Simulation summary

RPBE//r2SCAN+rVV10 run on H-terminated Si0.5Ge0.5(100)-(2×1) surface with one H per dimer atom, etch step (*Ge)(*GeH)(*Si)SiH + HCl(g) → (*Ge)(*GeH)(*Si)SiCl + H2(g) (HCl replacing H), site with one Si atom initially bonded to one H (1.49 Å), one Si (2.36 Å) and two Ge (2.40, 2.45 Å), 1.22 nm² surface cell (remark: not checked against measurements; one random arrangement of the alloy) finished: pre-reaction adsorption energy, negative for a bound state = 0.16 eV, ΔEr from isolated reactants to desorbed products = -0.67 eV, energy of reaction from the isolated reactants to the adsorbed products, without desorption = -0.64 eV, energy of the desorbed gaseous product relative to its adsorbed state = -0.03 eV
r2SCAN+rVV10 run on AlN(10-10), with one F on each top Al and one H on each top N, etch step *AlF + *NH + HCl(g) → *AlF-Cl + *NH-H (HCl splitting its H-Cl bond over AlF and NH), 0.93 nm² cell (remark: not checked against measurements) finished: pre-reaction adsorption energy (negative = favorable) = -0.43 eV, E(product) − E(separated reactants) = 1.57 eV
HSE06-D3(BJ)//r2SCAN+rVV10 run on Si(100)-(2×1) passivated with one H per dimer atom (two per dimer), etch step (*Si)2(*SiH)SiH + CF2(g) → (*Si)2SiH-CF2-*SiH (CF2 inserting into the Si-Si dimer bond), A = 1.18 nm² per surface cell (remark: not checked against measurements) finished: pre-reaction adsorption energy, negative for a bound state = -0.15 eV, E(product) − E(separated reactants) = -2.41 eV
r2SCAN+rVV10 run on α-cristobalite SiO2(101) with 4.9 single silanols per nm², reaction O-HfCl3* + OH → O-HfCl2(OH)* + Cl (ligand's substitution by a radical; following O-H* + HfCl4 → O-HfCl3* + HCl; the grafted Hf is bonded to one O and one OH of the surface), 1.63 nm² cell (remark: not checked against measurements; an electron probably moves on adsorption; the surface has already gained unpaired spins) finished: adsorption energy prior to reaction, negative for binding = -1.40 eV
HSE06-D3(BJ)//r2SCAN+rVV10 run on 4H-SiC(000-1) with all other surface sites terminated by H, reaction H(g) + CH3* → CH4(g) (abstraction by a radical) at a surface C atom, an adjacent C capped with H, A_cell = 0.98 nm² (remark: not checked against measurements) finished: adsorption energy prior to reaction (negative values indicate binding) = -0.01 eV, ΔE from infinitely separated reactants to infinitely separated products = -0.86 eV, E(adsorbed products before desorption) − E(separated reactants) = -1.04 eV, energy change on desorption of the product molecule (adsorbed → gas) = 0.18 eV
RPBE//r2SCAN+rVV10 run on otherwise H-saturated Si(001)(2×1), reaction SiHCl3(g) → SiHCl2* + Cl* (dissociative adsorption; SiHCl2 goes to the Sn atom and Cl to the Si atom) at the two atoms of one dimer (bare Si and bare Sn), lateral cell area of 2.36 nm² (remark: not checked against measurements) finished: adsorption energy prior to reaction, negative for binding = 0.17 eV, energy of the product relative to the separated reactants = -0.98 eV
RPBE//r2SCAN+rVV10 run on hydroxylated bixbyite In2O3(111), with 3.4 bridging OH per nm², etch step HF(g) → F (on 1 In) + H (on 1 O) (HF splitting its H-F bond, starting over In and O), 1.78 nm² slab model (remark: not checked against measurements) finished: pre-reaction adsorption energy (negative = favorable) = -0.62 eV, E(product) − E(separated reactants) = -0.89 eV
RPBE//r2SCAN+rVV10 run on hydroxylated monoclinic HfO2(-111), with 2.3 terminal OH and 2.3 bridging OH per nm², reaction O-H* + Hf(OtBu)4 → O-Hf(OtBu)3* + tBuOH (first ligand exchange), 1.31 nm² cell (remark: not checked against measurements) finished: adsorption energy prior to reaction, negative for binding = 1.78 eV, reaction energy after desorption of the gaseous product, relative to the separated reactants = 0.64 eV, ΔE_rxn from the separated reactants to the separated products, at the most favourable site found = 0.71 eV, energy of reaction from isolated reactants to adsorbed products, before any product desorbs = 1.72 eV, energy needed to release the adsorbed product into the gas phase = -1.08 eV